Simulation summary

r²SCAN-L gives TeSe in No. 186 a formation energy per atom of 0.35 eV/atom.

hybrid DFT (HSE06) gives the Co-Al compound Co2Al3 in No. 164 (remark: doubtful: it includes the strain energy of another functional's geometry) a formation energy per atom of -0.24 eV/atom.

optB86b-vdW predicts that rhombohedral Lu6MoO12 in R-3 (remark: doubtful: it includes the strain energy of another functional's geometry) has a formation energy per atom of -3.49 eV/atom.

PET-OMAD-S (machine-learned potential) predicts that the Ag-In-Bi compound AgInBi in No. 160 has a formation energy per atom of 0.08 eV/atom.

PET-OMat-S (machine-learned potential) predicts that the Ir-Ni-Cu-Al compound Ir2NiCuAl6 in No. 38 has a formation energy per atom of -0.56 eV/atom.

DFT (r2SCAN) gives Pt6HfGe4 (platinum hafnium germanide) in No. 187 a formation energy per atom of -0.50 eV/atom.

hybrid DFT (HSE06) predicts that Sn2CdS3 (tin cadmium sulfide) in No. 65 (Amm2 order) (remark: doubtful: it includes the strain energy of another functional's geometry) has a formation energy per atom of -0.42 eV/atom.

DFT (PBEsol) gives CrV2WN4 (chromium vanadium tungsten nitride) in No. 156 (P3m1 order with 14% unlike pairs) a formation energy per atom of -0.97 eV/atom.

hybrid DFT (HSE06) predicts that K3NbSe2Te2 in No. 42 has a formation energy per atom of -1.07 eV/atom.

hybrid DFT (HSE06) predicts that RbLiH2Br2Cl2 in No. 5 (C2 order with 22% unlike pairs) has a formation energy per atom of -1.16 eV/atom.

BEEF-vdW gives AlGa3TeSeS2 in P1 (P1 order with 50% unlike pairs) (remark: doubtful: it includes the strain energy of another functional's geometry) a formation energy per atom of -0.60 eV/atom.

LAK predicts that Zr2SiC in No. 194 (remark: doubtful: it includes the strain energy of another functional's geometry) has a formation energy per atom of -0.77 eV/atom.

MACE-MPA-0 (machine-learned potential) gives B5AlN4P2 in No. 146 a formation energy per atom of -0.52 eV/atom.

SG4 predicts that SrLaN in P4/nmm has a formation energy per atom of -0.73 eV/atom.

DFT (r2SCAN) predicts that the Sr-Ru-Sn compound SrRuSn3 in No. 107 has a formation energy per atom of -0.37 eV/atom.

N12 predicts that the Ni-Al-Sn compound Ni9AlSn2 in No. 123 has a formation energy per atom of -0.37 eV/atom.

DFT (r2SCAN) predicts that Ti4N3 (titanium nitride) in No. 65 has a formation energy per atom of -1.78 eV/atom.

PET-OMat-S+D3(BJ) (machine-learned potential) gives TeAsCl in C2/m a formation energy per atom of -0.42 eV/atom.

DFT (r2SCAN) gives Sr2LaNbO6 (strontium lanthanum niobium oxide) in No. 12 a formation energy per atom of -3.33 eV/atom.

r²SCAN+SOC predicts that ZrTaC2 (zirconium tantalum carbide) in No. 164 has a formation energy per atom of -0.90 eV/atom.

PET-OMat-S (machine-learned potential) gives SmS2 (samarium sulfide) in No. 57 (remark: doubtful: it includes the strain energy of another functional's geometry) a formation energy per atom of -1.68 eV/atom.

DFT (PBEsol) predicts that the Nb-Zn-Al compound NbZn2Al in No. 123 has a formation energy per atom of -0.29 eV/atom.

DFT (PBEsol) gives Li2CdSiS3Te in No. 8 a formation energy per atom of -0.84 eV/atom.

DFT (r2SCAN) predicts that Ca2Zn4S5Te in No. 143 has a formation energy per atom of -1.26 eV/atom.